DFT results

formula	method	remark	longest Al-I bond length within the adsorbate [Å]
AlCpI2 adsorbed on Al-terminated γ-TiAl(110)	rev-vdW-DF2	some starts fell apart, so it may be short-lived	2.85